{"compound": "C", "space_group": "Fd-3m", "system": "N on C's site next to Sn on C's site, charge 0, spin 1/2, about Cs symmetry, nucleus: C with 4 C at 1.53 to 1.54 Å, 3.72 Å from the atom with the most spin, mean of 2 alike", "method": "r2SCAN on HSE06 geometries", "Voronoi atomic spin population ρ [electrons]": 0.011}
{"compound": "bixbyite Y₂O₃", "system": "pair made of a vacancy on the O sublattice and Hf incorporated on the Y sublattice (V_O–Hf_Y), charge 0, spin 1/2, on the Y site with 6 O at a mean 2.28 Å, about C1 symmetry, nucleus: Y with 5 O at 2.24 to 2.35 Å, with the most spin", "method": "PBEsol on HSE06 geometries", "Voronoi atomic spin population ρ [electrons]": 0.195}
{"compound": "4H-SiC", "space_group": "P6₃mc, no. 186", "system": "pair made of P incorporated on the C sublattice and B incorporated on the C sublattice (P_C–B_C), 4H polytype, charge +1, spin 1/2, on the quasi-cubic site of C and the quasi-cubic site of C, about C1 symmetry, nucleus: Si with 3 C at 1.87 to 1.88 Å and 1 B at 2.01 Å, 2.01 Å from the atom with the most spin", "method": "DD-PBE0 on HSE06 geometries", "Voronoi atomic spin population ρ [electrons]": 0.103}
{"compound": "Si2N2O", "space_group": "Cmc21", "system": "Al on Si's site next to P on Si's site, charge -1, spin 1/2, about C1 symmetry, nucleus: P with 1 O at 1.61 Å and 3 N at 1.71 to 1.89 Å, part of the defect and with the most spin", "method": "HSE", "remark": "this charge is never the stable one", "Voronoi atomic spin population ρ [electrons]": 0.441, "s-orbital spin population in the atom's PAW sphere [electrons]": 0.126, "Np↑ − Np↓ in the atom's PAW sphere [electrons]": 0.149, "Nd↑ − Nd↓ in the atom's PAW sphere [electrons]": 0.036}
{"compound": "monoclinic ZrO2", "space_group": "P21/c", "system": "Cl on O's site next to Sc on Zr's site, charge -1, spin 1/2, on the O site with 3 Zr at a mean 2.09 Å, about C1 symmetry, nucleus: Zr with 7 O at 2.05 to 2.30 Å, 3.29 Å from the atom with the most spin", "method": "DD-PBE0 on HSE06 geometries", "Voronoi atomic spin population ρ [electrons]": 0.027}
{"compound": "wurtzite GaN", "space_group": "P63mc", "system": "Al on Ga's site next to Mn on Ga's site, charge 0, spin 2, about Cs symmetry, nucleus: Ga with 4 N at 1.95 Å, 3.18 Å from the atom with the most spin, mean of 2 alike", "method": "PBEsol on HSE06 geometries", "Voronoi atomic spin population ρ [electrons]": 0.013}
{"compound": "diamond cubic Si", "space_group": "Fd-3m, no. 227", "system": "Te-vacancy complex (V_Si–Te_Si), charge 0, spin 1, about C3v symmetry, nucleus: Si with 4 Si at 2.36 to 2.37 Å, 3.97 Å from the atom with the most spin, mean of 6 alike", "method": "HSE", "remark": "the ground state is unsure", "Voronoi atomic spin population ρ [electrons]": 0.032, "s-orbital spin population in the atom's PAW sphere [electrons]": 0.003, "Np↑ − Np↓ in the atom's PAW sphere [electrons]": 0.012, "Nd↑ − Nd↓ in the atom's PAW sphere [electrons]": 0.001}
{"compound": "monoclinic HfO₂", "system": "pair made of Y incorporated on the Hf sublattice and W incorporated on the Hf sublattice (Y_Hf–W_Hf), charge -1, spin 1, about C1 symmetry, nucleus: Y with 7 O at 2.17 to 2.36 Å, part of the defect, 3.31 Å from the atom with the most spin", "method": "DD-PBE0 on HSE06 geometries", "Voronoi atomic spin population ρ [electrons]": 0.001}
{"compound": "A-type La₂O₃", "system": "pair made of a vacancy on the La sublattice and Hf incorporated on the La sublattice (V_La–Hf_La), charge -1, spin 1/2, about C1 symmetry, nucleus: La with 7 O at 2.36 to 2.86 Å, 2.86 Å from the atom with the most spin", "method": "PBEsol on HSE06 geometries", "remark": "this charge is never the stable one; not fully relaxed", "Voronoi atomic spin population ρ [electrons]": -0.007}
{"compound": "diamond-cubic Ge", "space_group": "Fd-3m, no. 227", "system": "Ag at a substitutional site (Ag_Ge), at the measured lattice, charge -2, spin 1/2, about Cs symmetry, nucleus: Ag with 4 Ge at 2.43 to 2.48 Å, part of the defect, 2.48 Å from the atom with the most spin", "method": "DD-PBE0 on HSE06 geometries", "remark": "probably depends on the cell's size; sensitive to the k-mesh", "Voronoi atomic spin population ρ [electrons]": 0.125}
{"compound": "zinc-blende SiGe", "system": "Hg incorporated on the Si sublattice (Hg_Si), an ordered alloy, charge +1, spin 3/2, about Td symmetry, nucleus: Hg with 4 Ge at 2.59 to 2.60 Å, part of the defect and with the most spin", "method": "PBEsol on HSE06 geometries", "remark": "the ground state is unsure; probably depends on the cell's size; sensitive to the k-mesh", "Voronoi atomic spin population ρ [electrons]": 0.242}
{"compound": "cubic GaAs", "system": "Pt interstitial defect (Ptᵢ), charge +1, spin 1/2, about C1 symmetry, nucleus: Ga with 4 As at 2.44 to 2.46 Å, 2.44 Å from the atom with the most spin", "method": "PBEsol on HSE06 geometries", "Voronoi atomic spin population ρ [electrons]": 0.004}